Q: What does r2SCAN give for Os2Nd Laves phase?
A: The ε″ (interband, 0.5 eV) is 66, the ε″ (interband, 0.75 eV) is 67, the ε″ (interband, 1 eV) is 52, the ε″ (interband, 1.25 eV) is 42, the ε″ (interband, 1.5 eV) is 40 and the ε″ (interband, 2 eV) is 34.

Task: estimate the r2SCAN result for rhombohedral Al7Cu2LaCa2 [R-3m, #166].
Answer: ε″ (interband, 3 eV) 14 and ε″ (interband, 5 eV) 6.3

Q: What does r2SCAN give for Ca2Zn15Ga2 [R-3m]?
A: The ε″ (interband, 3 eV) is 15 and the ε″ (interband, 5 eV) is 3.6.

Task: estimate the r2SCAN result for orthorhombic La2GeS5 [Pbam, #55].
Answer: ε″ (interband, 3 eV) 5.0 and ε″ (interband, 5 eV) 10

Q: What does r2SCAN give for hexagonal Mg2Tm [P6_3/mmc, #194]?
A: The ε″ (interband, 3 eV) is 9.2 and the ε″ (interband, 5 eV) is 4.8.

Task: estimate the r2SCAN result for Sc3NiAl3Ge2 [P-62m].
Answer: ε″ (interband, 0.5 eV) 23, ε″ (interband, 0.75 eV) 13, ε″ (interband, 1 eV) 15, ε″ (interband, 1.25 eV) 23, ε″ (interband, 1.5 eV) 24 and ε″ (interband, 2 eV) 21

Task: estimate the r2SCAN+rVV10 result for orthorhombic BiInSr [Pnma, #62].
Answer: ε″ (interband, 3 eV) 15 and ε″ (interband, 5 eV) 5.6

Task: estimate the r2SCAN result for Cu6Au5Ga [Cmmm].
Answer: ε″ (interband, 0.5 eV) 89, ε″ (interband, 0.75 eV) 35, ε″ (interband, 1 eV) 17, ε″ (interband, 1.25 eV) 7.9, ε″ (interband, 1.5 eV) 4.7 and ε″ (interband, 2 eV) 5.3